DFT results

Q: What does r2SCAN give for Sc$_{2}$Ti$_{2}$O$_{7}$ (space group #227)?
A: The mean electron mass is 1.21 electron masses.

Q: What does vdW-DF-cx give for Mg$_{2}$CdZnO$_{4}$ (space group #156) (+2.4% isotropic strain within the (0001) plane) (remark: doubtful: the differences between the cells may be largely numerical noise or rounding)?
A: The mean electron mass is 0.23 electron masses.

Task: estimate the PBEsol result for ZrGeO4 (space group I41/amd).
Answer: mean electron mass 0.57 electron masses

Q: What does LDA give for TlZnSbBr$_{6}$ (space group #149)?
A: The mean electron mass is 1.12 electron masses.

Task: estimate the r2SCAN result for KNaMnCl6 (space group P312) (remark: doubtful).
Answer: mean electron mass 3.75 electron masses

Task: estimate the PBEsol result for Mg$_{3}$ZnSeS$_{2}$Te (space group #42).
Answer: mean electron mass 0.19 electron masses

Task: estimate the PBEsol result for CsSrCO$_{3}$F (space group #187) (-3% isotropic strain within the (11$\bar{2}$0) plane).
Answer: mean electron mass 0.51 electron masses

Task: estimate the PBEsol result for Pb$_{4}$GeS$_{2}$Se$_{3}$ (space group #160) (in the Pb$_{4}$SnS$_{2}$Se$_{3}$ lattice) (remark: doubtful: the gap is so narrow that the bands may be inverted).
Answer: mean electron mass 0.13 electron masses

Q: What does HISS give for C$_{16}$H$_{11}$ClO (space group #1) (remark: doubtful)?
A: The mean electron mass is 5.20 electron masses.

Task: estimate the LDA result for PN2F5 (space group P1) (remark: doubtful).
Answer: mean electron mass 3.08 electron masses

Task: estimate the rVV10 result for C$_{31}$H$_{19}$N$_{3}$ (space group #9) (at 3 GPa).
Answer: mean electron mass 4.15 electron masses

Task: estimate the r2SCAN result for YAuOTe (space group #67).
Answer: mean electron mass 0.59 electron masses

Q: What does rev-vdW-DF2 give for C$_{10}$H$_{4}$Cl$_{5}$NO$_{2}$S (space group #2) (-3% strain applied along the [001] axis)?
A: The mean electron mass is 4.10 electron masses.

Q: What does HISS give for CBr$_{4}$N$_{2}$S$_{3}$ (space group #33)?
A: The mean electron mass is 5.10 electron masses.

Task: estimate the rev-vdW-DF2 result for HfZrTiPtS8 (space group P2/m) (remark: doubtful: the gap is so narrow that the bands may be inverted).
Answer: mean electron mass 0.53 electron masses

Task: estimate the mTASK result for beta-KrF$_{2}$ (at 1 GPa) (remark: doubtful).
Answer: mean electron mass 1.78 electron masses

Q: What does mBEEF give for Ca$_{3}$In$_{2}$O$_{6}$ (space group #139)?
A: The mean electron mass is 0.35 electron masses.

Q: What does mTASK give for Cd5MgS3Te3 (space group Cm)?
A: The mean electron mass is 0.21 electron masses.

Q: What does PBEsol give for Li$_{2}$PbGeS$_{3}$Se (space group #36) (Cm ordered phase, 39% dissimilar pairs) (remark: doubtful)?
A: The mean electron mass is 0.35 electron masses.

Q: What does HLE16 give for Li$_{9}$NO$_{3}$ (space group #221)?
A: The mean electron mass is 0.73 electron masses.

Q: What does r2SCAN give for Mg$_{2}$ZnS$_{2}$Se (space group #36)?
A: The mean electron mass is 0.23 electron masses.

Task: estimate the HSE06 result for SrTa$_{2}$O$_{6}$ (space group #12).
Answer: mean electron mass 1.10 electron masses

Q: What does r2SCAN give for CuIn3P2Te2 (space group P-4m2) (remark: doubtful: the gap is so narrow that the bands may be inverted)?
A: The mean electron mass is 0.04 electron masses.

Task: estimate the PBEsol result for Cs3Cl2Br (space group P-6m2) (+1.6% uniaxial strain along [0001]).
Answer: mean electron mass 0.40 electron masses

Task: estimate the WC result for K$_{3}$SeF (space group #221) (in the K$_{3}$TeF lattice).
Answer: mean electron mass 0.29 electron masses

Task: estimate the rVV10 result for C$_{9}$Fe$_{3}$O$_{9}$Te$_{2}$ (space group #2) (at 1.5 GPa) (remark: doubtful).
Answer: mean electron mass 3.68 electron masses

Task: estimate the rVV10 result for C$_{2}$H$_{9}$N$_{4}$O$_{4}$Bi (space group #9).
Answer: mean electron mass 2.18 electron masses

Q: What does PBEsol give for BaSrHfS4 (space group P21/m)?
A: The mean electron mass is 0.61 electron masses.

Task: estimate the r2SCAN result for Ba6MoWO12 (space group R-3) (+2% biaxial strain in the (10-10) plane, other dimensions held) (remark: doubtful).
Answer: mean electron mass 1.73 electron masses

Q: What does r2SCAN+rVV10 give for SnBr$_{2}$ (space group #62) (+3% strain applied along the [001] axis)?
A: The mean electron mass is 0.85 electron masses.

Task: estimate the r2SCAN result for SnS$_{2}$ (space group #227) (at 2 GPa).
Answer: mean electron mass 0.39 electron masses

Q: What does PBEsol give for CaBrCl (space group #65)?
A: The mean electron mass is 0.64 electron masses.